Simulation summary

- alpha-quartz silica in #154, substitutional Al impurity at the Si site next to a substitutional As impurity at the Si site (Al_Si–As_Si), charge 0: r²SCAN (remark: such values missed their lab check) O 1s XPS binding energy shift from the pristine host (initial-state approximation, one atom 0.7 Å away from the defect center) 0.78 eV, initial-state O 1s ΔBE referenced to the defect-free host (1 atom, distance to defect center 2.3 Å, algebraic minimum over 2 nonequivalent sites at that distance) -1.20 eV, initial-state O 1s core-level binding energy shift relative to the pristine crystal for an atom 2.3 Å from the defect center (higher value of 2 inequivalent site types at that distance) 1.52 eV, initial-state O 1s ΔBE referenced to the defect-free host (1 atom, distance to defect center 2.7 Å, algebraic minimum over 2 nonequivalent sites at that distance) -1.30 eV, initial-state O 1s core-level binding energy shift relative to the pristine crystal for an atom 2.7 Å from the defect center (higher value of 2 inequivalent site types at that distance) 1.55 eV, O 1s XPS binding energy shift from the pristine host (initial-state approximation, one atom 2.8 Å away from the defect center) -1.29 eV
- monoclinic hafnium oxide in #14, substitutional Si impurity at the Hf site next to an O monovacancy (Si_Hf–V_O), charge 0, on the O site with 3 Hf at 2.04 to 2.14 Å: r²SCAN (remark: such values missed their lab check) O 1s XPS binding energy shift from the pristine host (initial-state approximation, one atom 5.1 Å away from the defect center) 0.39 eV